Calculations on the reaction CHNH2* → NH2* + CH* on Al/Rh-terminated RhAl(110) with RPBE//rev-vdW-DF2 yield an intrinsic activation energy of the surface step, from the adsorbed reactant of 1.12 eV.
Calculations on the reaction Ru(C6H6)(chd)* → Ru(cyclo[CH2CHCHCHCHCH])(C6H6)* + H* on Ru(0001) precovered with 7.5 H per nm² (1.59 nm² cell, chd: 1,3-cyclohexadiene) with optB88-vdW//rev-vdW-DF2 (remark: the same calculation in rev-vdW-DF2 missed its lab check on clean surfaces' barriers) yield an intrinsic activation energy of the surface step, from the adsorbed reactant of 1.13 eV and a change in transition-state energy from the clean surface, with both energies relative to the gas of 0.10 eV.
Calculations on Ta(CH3)2(NH3)Cl2* dissociation into Ta(CH3)2Cl2* + NH3* on the nitrogen-terminated (10-11) surface of ε-TaN with RPBE//rev-vdW-DF2 (remark: a stray imaginary mode, so a lower structure may lie near) yield an intrinsic activation energy of the surface step, from the adsorbed reactant of 0.82 eV.
With RPBE//rev-vdW-DF2, we obtain for the reaction CH3NC(CH3)NCH2* → CH3NC(CH3)NCH* + H* on Co/Si-terminated CoSi(100) an intrinsic activation energy of the surface step, from the adsorbed reactant of 0.97 eV and a transition-state energy relative to the gas-phase reactant of -0.85 eV.